Crystal, Space group, Case, Theory, Remark, "d_min(Te–Mo), q = +2 [Å]", Displacement of Te from the lattice site in charge state +2 [Å], "d_min(Te–Mo), q = 0 [Å]", Displacement of Te from the lattice site in charge state 0 [Å]
β-MoSi2, P6222, Te on Si's site, HSE06, this charge state isn't settled, 2.61, 0.02, 2.65, 0.03